Relaxed structures from a DFT study of these cases:
- C on N's site with added H near the interface of SiO2 on the polar faces of GaN
- C on N's site near the interface of SiO2 on the polar faces of GaN

They can include metastable forms and reference structures, such as a clean host or a free molecule. Learned potentials proposed many of the starting structures, and made any amorphous part.

A periodic cell (CGa79H7N74O73Si33), relaxed in r2SCAN:
267
Lattice="11.4786 0 0 -0.4415 11.4701 0 0.483 -0.349 25.1699" pbc="T T T"
N 2.296 8.867 0.43
N 8.456 7.223 0.509
N 4.588 11.135 0.593
N 9.378 4.202 0.693
N 6.247 4.901 0.735
N 3.216 5.752 0.709
N 0.114 6.499 0.709
N 5.406 8.032 0.678
N 1.885 0.482 0.843
N 1.007 3.488 0.844
N 10.707 9.582 0.818
N 7.719 10.378 0.838
N 10.313 1.21 0.899
N 7.195 1.949 0.885
N 4.106 2.743 0.961
Ga 4.065 9.37 1.206
Ga 3.714 0.904 1.347
Ga 8.011 5.451 1.264
Ga 1.875 7.08 1.262
Ga 10.252 7.754 1.25
Ga 7.193 8.57 1.317
Ga 1.024 10.11 1.316
Ga 6.752 0.139 1.372
Ga 8.974 2.451 1.432
Ga 2.759 4.015 1.435
Ga 11.119 4.759 1.359
Ga 4.992 6.218 1.359
Ga 0.561 1.724 1.499
Ga 5.877 3.207 1.518
Ga 9.456 10.91 1.484
N 8.056 5.515 3.249
N 1.891 7.062 3.248
N 10.25 7.793 3.238
N 4.075 9.342 3.204
N 6.741 0.149 3.331
N 3.672 0.91 3.328
N 11.145 4.741 3.315
N 4.977 6.268 3.296
N 7.178 8.561 3.27
N 1.013 10.089 3.279
N 0.58 1.696 3.419
N 8.948 2.454 3.383
N 5.864 3.211 3.43
N 2.761 3.993 3.367
N 9.421 10.865 3.407
Ga 3.21 5.785 3.945
Ga 0.112 6.537 3.909
Ga 8.503 7.281 3.922
Ga 5.39 8.064 3.887
Ga 2.337 8.833 3.925
Ga 10.736 9.554 3.948
Ga 7.632 10.352 3.937
Ga 1.907 0.394 3.966
Ga 10.285 1.189 4.024
Ga 7.186 1.925 4.009
Ga 4.082 2.699 4.002
Ga 0.995 3.492 4
Ga 9.373 4.258 3.962
Ga 6.312 5.017 3.976
Ga 4.538 11.099 3.952
N 1.894 0.389 5.922
N 7.173 1.94 5.947
N 0.998 3.471 5.932
N 9.375 4.258 5.902
N 6.303 5.022 5.913
N 3.222 5.772 5.893
N 0.116 6.532 5.888
N 8.491 7.32 5.882
N 5.384 8.06 5.853
N 2.335 8.839 5.89
N 10.742 9.562 5.907
N 7.633 10.374 5.891
N 4.544 11.103 5.92
N 10.287 1.173 5.972
N 4.081 2.706 5.953
Ga 7.141 8.602 6.428
Ga 8.943 2.472 6.542
Ga 11.142 4.735 6.544
Ga 1.902 7.046 6.503
Ga 10.254 7.797 6.548
Ga 9.414 10.83 6.541
Ga 6.751 0.158 6.565
Ga 3.652 0.908 6.556
Ga 0.595 1.681 6.569
Ga 5.862 3.245 6.566
Ga 2.752 4.002 6.559
Ga 8.058 5.538 6.621
Ga 4.983 6.277 6.567
Ga 4.094 9.326 6.561
Ga 1.008 10.091 6.579
N 1.957 7.047 8.437
N 7.016 8.683 8.41
N 6.771 0.14 8.528
N 3.65 0.902 8.511
N 0.616 1.657 8.531
N 8.941 2.417 8.473
N 5.843 3.228 8.516
N 2.731 4.001 8.503
N 11.176 4.697 8.494
N 4.973 6.27 8.536
H 7.53 7.803 8.472
N 10.335 7.805 8.52
N 4.093 9.333 8.54
N 9.445 10.788 8.5
C 8.048 5.523 8.587
N 1.017 10.099 8.564
Ga 10.284 1.154 9.027
Ga 0.23 6.491 9.019
Ga 7.171 1.958 9.137
Ga 4.065 2.726 9.072
Ga 9.382 4.184 9.147
Ga 4.55 11.136 9.127
Ga 1.922 0.396 9.233
Ga 0.997 3.443 9.195
Ga 3.226 5.756 9.184
Ga 5.367 8.023 9.208
Ga 2.325 8.802 9.152
Ga 10.767 9.545 9.242
Ga 7.69 10.364 9.171
Ga 6.293 4.999 9.267
Ga 8.892 6.98 9.45
N 10.253 1.158 10.909
N 0.236 6.506 10.894
N 4.005 2.749 10.96
N 7.145 1.945 11.092
N 9.39 4.173 11.119
N 3.243 5.755 11.112
N 2.392 8.792 11.104
N 7.759 10.344 11.114
N 4.551 11.144 11.114
N 0.927 3.413 11.225
N 5.502 8.04 11.224
N 1.95 0.399 11.3
N 6.222 4.942 11.314
N 8.589 7.249 11.316
N 10.82 9.474 11.289
Ga 4.147 9.337 11.497
Ga 11.132 4.818 11.633
Ga 6.816 0.148 11.705
Ga 0.454 1.562 11.716
Ga 8.942 2.388 11.693
Ga 5.736 3.107 11.746
Ga 9.558 10.889 11.707
Ga 3.767 1.041 11.752
Ga 2.741 3.986 11.807
Ga 8.029 5.392 11.835
Ga 1.924 6.989 11.799
Ga 10.433 7.593 11.815
Ga 7.289 8.604 11.895
Ga 1.124 10.035 11.936
Ga 4.926 6.253 11.984
O 10.692 6.022 13.114
O 10.972 0.307 13.213
O 4.905 2.029 13.221
H 2.761 3.94 13.333
H 1.704 6.943 13.308
O 6.666 -0.185 13.445
O 8.946 1.963 13.458
O 8.229 5.263 13.618
O 7.42 8.919 13.69
O 1.477 9.753 13.682
O 4.802 6.399 13.806
Si 9.836 0.905 14.282
Si 9.65 5.557 14.291
Si 7.086 10.336 14.415
Si 4.989 2.413 14.823
O 8.51 11.095 14.772
O 6.083 3.631 14.886
O 10.186 4.232 15.01
O 3.152 8.069 14.961
Si 2.393 9.496 14.968
O 3.563 10.637 14.964
Si 3.934 6.666 15.145
O 3.54 2.896 15.35
O 2.829 5.466 15.329
O 9.652 6.82 15.305
O 10.593 1.653 15.499
O 5.468 1.186 15.749
O 1.014 3.454 15.715
O 6.109 10.216 15.717
Si 2.519 4.002 15.947
Si 10.924 3.172 15.974
Si 4.754 11.07 15.985
O 7.383 5.844 16.05
Si 6.8 4.311 16.177
O 1.537 9.601 16.321
Si 8.535 6.944 16.457
O 4.794 6.77 16.556
O 7.934 3.299 16.717
O 8.196 8.521 16.664
O 10.497 9.889 16.863
O 5.645 4.431 17.316
O 10.377 3.324 17.509
O 2.659 4.104 17.53
Si 0.489 9.612 17.522
Si 9.019 9.658 17.497
O 4.24 10.804 17.494
O 8.094 10.973 17.691
Si 5.285 5.921 17.873
O 9.132 6.472 17.886
Si 8.838 3.196 18.069
O 0.521 8.182 18.307
O 0.9 10.813 18.547
O 6.616 6.423 18.701
O 8.575 1.815 18.846
Si 2.756 4.869 18.931
O 4.081 5.81 18.94
Si 4.868 -0.167 19.024
Si 8 0.316 19.006
O 9.378 9.203 19.017
O 8.377 4.361 19.109
Si 8.15 5.969 19.078
O 6.409 0.291 19.157
O 1.466 5.813 19.183
O 3.973 1.167 19.27
Si 0.996 7.307 19.591
O 2.884 3.665 19.98
O 4.016 10.061 20.009
Si 1.185 -0.13 20.079
O 2.275 8.049 20.24
O 1.64 1.406 20.307
Si 3.119 2.105 20.294
O 8.134 11.069 20.35
Si 9.428 10.108 20.37
O 8.609 6.625 20.472
O 10.682 11.118 20.496
O 11.242 7.134 20.651
Si 2.867 9.382 20.944
O 1.667 10.46 21.065
Si 9.784 7.368 21.306
O 9.493 8.954 21.484
O 3.971 2.198 21.661
O 5.35 0.042 22.325
O 3.248 8.94 22.467
Si 4.839 1.482 22.8
O 9.677 6.762 22.831
O 5.737 8.966 23.392
O 4.919 4.473 23.502
O 11.068 4.594 23.531
O 2.327 5.054 23.547
O 1.121 7.659 23.499
O 6.056 2.243 23.564
O 9.778 2.237 23.609
O 8.367 4.424 23.621
O 6.98 6.572 23.648
O 1.123 1.201 23.72
O 7.789 -0.239 23.793
O 4.281 6.916 23.79
O 8.324 8.646 23.827
Si 2.287 8.712 23.775
Ga 5.602 10.705 23.771
O 9.914 10.664 23.817
O 3.701 1.045 23.943
Ga 0.761 5.908 23.918
Si 8.534 7.06 23.939
O 1.641 10.212 23.868
Si 9.793 3.777 24.038
Ga 6.607 4.013 23.958
Ga 10.858 0.906 24.096
Si 3.776 5.39 24.081
Si 5.739 7.567 24.077
Si 8.448 10.181 24.236
Si 2.313 0.291 24.252
H 7.65 1.571 25.029
H 1.499 3.084 24.991
H 11.138 9.351 24.971
H 4.665 2.418 25.115

A periodic cell (CGa79H7N74O73Si33, charge +1, net moment 1 μB), relaxed in HSE06:
267
Lattice="11.4786 0 0 -0.4415 11.4701 0 0.483 -0.349 25.1699" pbc="T T T"
N 2.313 8.861 0.443
N 8.466 7.219 0.508
N 4.601 11.128 0.614
N 9.391 4.196 0.705
N 6.254 4.893 0.749
N 3.231 5.745 0.718
N 0.131 6.494 0.715
N 5.416 8.025 0.69
N 10.719 9.581 0.824
N 1.899 0.473 0.854
N 10.321 1.201 0.909
N 7.202 1.938 0.901
N 1.021 3.479 0.851
N 7.727 10.37 0.854
N 4.117 2.733 0.971
Ga 8.021 5.447 1.249
Ga 10.267 7.751 1.234
Ga 4.08 9.362 1.214
Ga 11.136 4.753 1.347
Ga 1.891 7.076 1.258
Ga 7.202 8.564 1.31
Ga 1.038 10.102 1.31
Ga 6.763 0.127 1.385
Ga 3.726 0.895 1.352
Ga 8.982 2.441 1.425
Ga 2.773 4.008 1.433
Ga 5.004 6.217 1.363
Ga 0.571 1.715 1.494
Ga 5.885 3.198 1.52
Ga 9.463 10.902 1.489
N 1.907 7.057 3.25
N 10.268 7.791 3.228
N 4.097 9.329 3.223
N 3.684 0.902 3.338
N 11.163 4.735 3.309
N 8.068 5.51 3.251
N 4.99 6.269 3.31
N 7.188 8.555 3.267
N 1.03 10.081 3.279
N 6.755 0.136 3.351
N 0.588 1.688 3.42
N 8.954 2.442 3.383
N 5.873 3.202 3.439
N 2.775 3.989 3.371
N 9.423 10.855 3.418
Ga 9.393 4.244 3.919
Ga 3.222 5.782 3.942
Ga 0.128 6.535 3.885
Ga 8.519 7.291 3.885
Ga 5.418 8.061 3.911
Ga 2.354 8.827 3.922
Ga 10.751 9.553 3.933
Ga 1.917 0.386 3.956
Ga 10.294 1.179 4.012
Ga 7.194 1.913 4.004
Ga 4.089 2.689 3.996
Ga 1.009 3.483 3.985
Ga 6.317 5.009 3.951
Ga 7.639 10.329 3.959
Ga 4.548 11.089 3.954
N 8.525 7.328 5.849
N 1.898 0.387 5.917
N 1.007 3.466 5.925
N 9.396 4.244 5.875
N 6.317 5.014 5.914
N 3.238 5.767 5.899
N 0.132 6.529 5.871
N 5.429 8.052 5.896
N 2.354 8.833 5.892
N 10.755 9.567 5.894
N 7.635 10.335 5.923
N 4.548 11.095 5.926
N 10.289 1.17 5.969
N 7.175 1.931 5.953
N 4.083 2.7 5.957
Ga 8.106 5.559 6.435
Ga 3.653 0.895 6.546
Ga 8.946 2.46 6.514
Ga 2.756 3.998 6.548
Ga 11.161 4.737 6.501
Ga 1.912 7.044 6.492
Ga 10.283 7.804 6.517
Ga 7.188 8.559 6.548
Ga 9.416 10.822 6.527
Ga 6.756 0.138 6.559
Ga 0.599 1.676 6.554
Ga 5.855 3.229 6.55
Ga 4.994 6.274 6.562
Ga 4.115 9.315 6.563
Ga 1.02 10.086 6.563
H 7.612 4.458 8.187
N 1.918 7.046 8.427
N 6.76 0.137 8.523
N 3.632 0.887 8.504
N 0.602 1.663 8.52
N 8.916 2.453 8.461
N 5.825 3.231 8.521
N 2.719 4.006 8.499
N 11.164 4.711 8.46
C 7.968 5.454 8.492
N 4.973 6.273 8.544
N 10.245 7.783 8.483
N 7.19 8.543 8.525
N 4.124 9.309 8.545
N 1.006 10.082 8.546
N 9.428 10.796 8.485
Ga 10.274 1.142 9.007
Ga 0.153 6.525 9
Ga 7.147 1.938 9.144
Ga 4.031 2.7 9.068
Ga 2.329 8.796 9.136
Ga 4.54 11.125 9.12
Ga 1.899 0.38 9.225
Ga 1 3.437 9.196
Ga 9.517 4.112 9.198
Ga 3.179 5.773 9.182
Ga 8.501 7.298 9.204
Ga 5.452 8.029 9.211
Ga 10.742 9.533 9.203
Ga 7.668 10.336 9.158
Ga 6.093 4.963 9.395
N 10.219 1.178 10.881
N 0.21 6.514 10.864
N 3.978 2.746 10.953
N 7.111 1.951 11.087
N 9.36 4.194 11.085
N 3.217 5.761 11.104
N 2.364 8.795 11.084
N 7.733 10.357 11.103
N 4.523 11.144 11.103
N 0.886 3.42 11.214
N 8.495 7.254 11.167
N 5.472 8.042 11.229
N 10.778 9.476 11.244
N 1.914 0.397 11.278
N 6.177 4.936 11.337
Ga 4.116 9.337 11.474
Ga 11.118 4.849 11.639
Ga 6.789 0.143 11.694
Ga 3.729 1.032 11.736
Ga 0.418 1.557 11.712
Ga 8.904 2.389 11.677
Ga 10.337 7.589 11.674
Ga 9.527 10.898 11.674
Ga 5.697 3.084 11.783
Ga 2.712 3.99 11.796
Ga 8.004 5.446 11.783
Ga 1.883 7.003 11.782
Ga 7.256 8.616 11.885
Ga 1.086 10.026 11.922
Ga 4.878 6.28 12.011
O 10.612 6.051 13.058
O 10.957 0.341 13.165
O 4.86 2.038 13.22
H 2.725 3.933 13.325
H 1.66 6.93 13.294
O 6.648 -0.167 13.431
O 8.942 1.991 13.433
O 8.188 5.287 13.559
O 7.402 8.942 13.668
O 1.481 9.767 13.658
O 4.769 6.407 13.818
Si 9.826 0.927 14.253
Si 9.599 5.572 14.259
Si 7.072 10.358 14.396
O 8.504 11.114 14.719
Si 4.942 2.415 14.831
O 6.042 3.624 14.887
O 10.155 4.242 14.954
O 3.104 8.058 14.954
Si 2.367 9.494 14.963
O 3.553 10.612 14.968
Si 3.898 6.668 15.157
O 3.492 2.9 15.339
O 2.803 5.464 15.323
O 9.605 6.816 15.285
O 10.583 1.674 15.46
O 5.417 1.183 15.741
O 0.974 3.487 15.698
O 6.107 10.241 15.701
Si 10.887 3.197 15.943
Si 2.481 4.009 15.95
O 7.354 5.831 16.029
Si 4.737 11.064 15.985
Si 6.761 4.307 16.177
O 1.501 9.606 16.303
Si 8.501 6.93 16.451
O 4.759 6.771 16.562
O 7.892 3.293 16.71
O 8.174 8.505 16.672
O 10.476 9.859 16.859
O 5.608 4.434 17.308
O 10.333 3.339 17.47
O 2.621 4.106 17.528
Si 0.468 9.594 17.517
Si 9.004 9.636 17.503
O 4.241 10.794 17.495
O 8.088 10.955 17.689
Si 5.255 5.919 17.875
O 9.099 6.445 17.869
Si 8.806 3.191 18.054
O 0.525 8.164 18.294
O 0.872 10.794 18.542
O 6.592 6.411 18.695
O 8.563 1.804 18.82
Si 2.733 4.854 18.937
O 4.055 5.798 18.94
Si 4.87 -0.185 19.028
Si 7.997 0.306 18.997
O 9.371 9.194 19.02
O 8.346 4.345 19.102
Si 8.124 5.952 19.07
O 6.409 0.27 19.157
O 1.446 5.794 19.203
O 3.978 1.146 19.281
Si 0.984 7.295 19.587
O 2.88 3.64 19.969
O 4.017 10.04 20.005
Si 1.179 -0.15 20.074
O 2.265 8.031 20.235
O 1.641 1.383 20.303
Si 3.117 2.084 20.293
O 8.14 11.076 20.342
Si 9.421 10.101 20.369
O 8.595 6.61 20.457
O 10.683 11.094 20.509
O 11.223 7.142 20.641
Si 2.863 9.361 20.933
O 1.669 10.44 21.05
Si 9.762 7.363 21.289
O 9.459 8.943 21.479
O 3.961 2.186 21.665
O 5.362 0.051 22.343
O 3.248 8.923 22.456
Si 4.837 1.485 22.804
O 9.657 6.76 22.817
O 5.731 8.967 23.419
O 4.942 4.501 23.499
O 11.07 4.604 23.549
O 1.139 7.652 23.523
O 9.795 2.239 23.627
O 6.042 2.255 23.576
O 8.376 4.425 23.65
O 2.345 5.043 23.564
O 1.133 1.186 23.748
O 6.979 6.571 23.658
O 7.797 -0.239 23.825
O 4.278 6.926 23.813
O 8.317 8.642 23.846
Si 2.31 8.701 23.776
Ga 5.613 10.708 23.778
O 9.917 10.654 23.843
Ga 0.783 5.902 23.918
Si 8.532 7.057 23.936
O 1.673 10.203 23.883
O 3.711 1.042 23.956
Si 9.805 3.777 24.047
Ga 6.614 4.012 23.957
Ga 10.866 0.896 24.096
Si 3.791 5.393 24.087
Si 5.742 7.566 24.088
Si 2.329 0.282 24.263
Si 8.452 10.174 24.254
H 7.652 1.552 25.047
H 1.519 3.07 24.999
H 11.146 9.361 24.98
H 4.681 2.399 25.126

A periodic cell (CGa79H7N74O73Si33), relaxed in HSE06:
267
Lattice="11.4786 0 0 -0.4415 11.4701 0 0.483 -0.349 25.1699" pbc="T T T"
N 2.312 8.853 0.444
N 8.466 7.21 0.507
N 4.599 11.117 0.614
N 9.39 4.187 0.699
N 6.254 4.884 0.745
N 3.231 5.736 0.717
N 0.129 6.485 0.715
N 5.417 8.016 0.692
N 1.02 3.469 0.847
N 10.718 9.569 0.825
N 1.898 0.464 0.853
N 10.321 1.19 0.904
N 7.2 1.926 0.896
N 7.726 10.358 0.852
N 4.115 2.722 0.967
Ga 10.264 7.741 1.248
Ga 4.08 9.351 1.225
Ga 8.021 5.437 1.257
Ga 1.889 7.066 1.266
Ga 7.203 8.551 1.324
Ga 1.037 10.092 1.319
Ga 6.763 0.116 1.392
Ga 3.725 0.885 1.36
Ga 8.981 2.43 1.425
Ga 2.771 3.998 1.436
Ga 11.135 4.743 1.351
Ga 5.004 6.207 1.37
Ga 0.57 1.706 1.498
Ga 5.884 3.187 1.519
Ga 9.462 10.892 1.492
N 8.067 5.495 3.248
N 1.905 7.048 3.249
N 10.261 7.778 3.234
N 4.098 9.316 3.225
N 6.755 0.119 3.35
N 3.683 0.89 3.337
N 11.162 4.726 3.305
N 4.99 6.258 3.309
N 7.193 8.538 3.275
N 1.028 10.071 3.28
N 0.587 1.679 3.417
N 8.954 2.428 3.374
N 5.871 3.188 3.43
N 2.774 3.979 3.368
N 9.422 10.843 3.414
Ga 9.393 4.229 3.921
Ga 3.221 5.772 3.947
Ga 0.125 6.525 3.897
Ga 8.517 7.268 3.918
Ga 5.421 8.047 3.927
Ga 2.354 8.816 3.931
Ga 10.748 9.541 3.943
Ga 1.915 0.378 3.963
Ga 10.293 1.167 4.017
Ga 7.193 1.901 4.005
Ga 4.089 2.68 4.002
Ga 1.008 3.474 3.991
Ga 6.316 4.994 3.964
Ga 7.641 10.314 3.97
Ga 4.548 11.078 3.963
N 1.898 0.38 5.915
N 7.173 1.913 5.941
N 1.007 3.458 5.922
N 9.412 4.207 5.863
N 6.316 4.994 5.906
N 3.233 5.759 5.894
N 0.13 6.522 5.871
N 8.521 7.276 5.875
N 5.435 8.04 5.903
N 2.357 8.825 5.893
N 10.753 9.556 5.896
N 7.639 10.317 5.926
N 4.548 11.083 5.927
N 10.291 1.154 5.963
N 4.082 2.691 5.951
Ga 8.942 2.437 6.522
Ga 11.163 4.73 6.518
Ga 8.115 5.467 6.48
Ga 1.909 7.036 6.502
Ga 10.275 7.793 6.537
Ga 9.419 10.814 6.543
Ga 6.758 0.125 6.565
Ga 3.654 0.89 6.553
Ga 0.597 1.67 6.558
Ga 5.861 3.218 6.559
Ga 2.755 3.99 6.555
Ga 4.989 6.257 6.574
Ga 7.202 8.54 6.574
Ga 4.119 9.303 6.576
Ga 1.02 10.08 6.569
H 7.176 6.172 8.054
N 8.907 2.454 8.449
N 1.916 7.045 8.43
N 6.757 0.141 8.521
N 3.632 0.891 8.504
N 0.598 1.671 8.514
N 5.807 3.204 8.507
N 2.702 4.008 8.497
N 11.12 4.723 8.461
N 4.971 6.256 8.549
N 10.282 7.833 8.492
N 7.2 8.574 8.546
N 1.021 10.098 8.544
N 9.431 10.817 8.494
C 7.954 5.585 8.553
N 4.129 9.306 8.552
Ga 10.259 1.18 9.004
Ga 0.146 6.529 8.997
Ga 7.148 1.948 9.126
Ga 4.022 2.713 9.065
Ga 9.337 4.231 9.085
Ga 2.33 8.795 9.135
Ga 4.541 11.128 9.119
Ga 1.898 0.398 9.22
Ga 0.955 3.464 9.176
Ga 3.194 5.773 9.177
Ga 5.464 8.015 9.213
Ga 10.758 9.565 9.207
Ga 7.667 10.353 9.165
Ga 6.194 4.919 9.334
Ga 8.556 7.341 9.259
N 10.218 1.195 10.88
N 0.205 6.53 10.863
N 3.971 2.758 10.951
N 9.329 4.227 11.029
N 7.109 1.965 11.075
N 3.21 5.769 11.103
N 2.364 8.805 11.083
N 7.732 10.379 11.116
N 4.525 11.152 11.104
N 0.876 3.436 11.196
N 8.514 7.303 11.231
N 5.478 8.05 11.235
N 10.788 9.501 11.249
N 1.915 0.412 11.275
N 6.181 4.944 11.318
Ga 4.12 9.34 11.46
Ga 8.908 2.433 11.641
Ga 11.079 4.849 11.583
Ga 6.789 0.168 11.692
Ga 3.729 1.044 11.723
Ga 0.419 1.581 11.69
Ga 10.353 7.611 11.693
Ga 9.53 10.921 11.668
Ga 5.698 3.106 11.758
Ga 2.694 4 11.784
Ga 8.003 5.465 11.767
Ga 1.878 7.006 11.775
Ga 7.259 8.639 11.903
Ga 1.091 10.043 11.916
Ga 4.886 6.273 11.984
O 10.63 6.028 13.058
O 10.956 0.356 13.168
O 4.858 2.056 13.216
H 2.694 3.934 13.314
H 1.657 6.963 13.29
O 6.638 -0.121 13.438
O 8.958 2.032 13.409
O 8.189 5.287 13.553
O 7.376 8.978 13.689
O 1.48 9.782 13.66
O 4.762 6.401 13.805
Si 9.823 0.959 14.234
Si 9.599 5.577 14.245
Si 7.062 10.401 14.398
O 8.493 11.158 14.722
Si 4.935 2.433 14.819
O 6.04 3.636 14.889
O 10.133 4.268 14.997
O 3.123 8.077 14.95
Si 2.371 9.504 14.956
O 3.546 10.633 14.974
Si 3.901 6.677 15.141
O 3.487 2.923 15.332
O 2.792 5.488 15.33
O 9.597 6.836 15.264
O 10.578 1.694 15.457
O 0.966 3.506 15.711
O 6.106 10.281 15.713
O 5.397 1.21 15.752
Si 2.475 4.027 15.943
Si 10.88 3.209 15.951
O 7.354 5.838 16.03
Si 4.729 11.089 15.986
Si 6.764 4.313 16.174
O 1.506 9.6 16.303
Si 8.503 6.938 16.437
O 4.762 6.775 16.552
O 7.891 3.298 16.715
O 8.174 8.512 16.676
O 10.48 9.862 16.861
O 5.616 4.44 17.313
O 10.334 3.332 17.487
O 2.629 4.113 17.524
Si 0.474 9.594 17.513
Si 9.006 9.642 17.501
O 4.235 10.804 17.497
O 8.098 10.965 17.694
Si 5.259 5.928 17.865
O 9.102 6.45 17.857
Si 8.804 3.196 18.057
O 0.525 8.165 18.296
O 0.879 10.793 18.541
O 6.594 6.425 18.689
O 8.55 1.814 18.832
Si 2.742 4.858 18.931
O 4.06 5.807 18.936
Si 4.871 -0.185 19.029
Si 7.999 0.309 19.002
O 9.373 9.199 19.02
O 8.345 4.356 19.101
Si 8.126 5.963 19.058
O 6.412 0.26 19.163
O 1.452 5.796 19.205
O 3.985 1.15 19.284
Si 0.985 7.295 19.588
O 2.889 3.644 19.966
O 4.016 10.04 20.006
Si 1.184 -0.148 20.071
O 2.263 8.035 20.237
O 1.645 1.386 20.296
Si 3.122 2.088 20.293
O 8.146 11.08 20.345
O 8.597 6.622 20.445
Si 9.426 10.104 20.368
O 10.688 11.099 20.504
O 11.224 7.138 20.64
Si 2.864 9.362 20.937
O 1.671 10.445 21.051
Si 9.763 7.363 21.288
O 9.47 8.946 21.477
O 3.963 2.183 21.666
O 5.361 0.041 22.346
O 3.248 8.919 22.458
Si 4.836 1.477 22.805
O 9.652 6.755 22.811
O 5.731 8.959 23.418
O 4.942 4.496 23.495
O 11.067 4.603 23.543
O 1.144 7.643 23.518
O 6.041 2.249 23.571
O 9.804 2.234 23.616
O 8.375 4.412 23.639
O 2.346 5.038 23.562
O 1.132 1.172 23.74
O 6.979 6.564 23.659
O 7.794 -0.25 23.82
O 4.278 6.919 23.814
O 8.318 8.635 23.838
Si 2.312 8.692 23.783
O 9.913 10.648 23.837
Ga 5.609 10.698 23.788
Ga 0.784 5.894 23.926
Si 8.532 7.051 23.938
O 1.674 10.194 23.88
O 3.707 1.035 23.951
Si 9.805 3.77 24.045
Ga 6.614 4.007 23.962
Ga 10.866 0.887 24.1
Si 3.791 5.386 24.09
Si 5.743 7.559 24.093
Si 2.328 0.272 24.265
Si 8.45 10.166 24.255
H 7.65 1.536 25.042
H 1.518 3.061 24.996
H 11.147 9.345 24.981
H 4.674 2.387 25.123
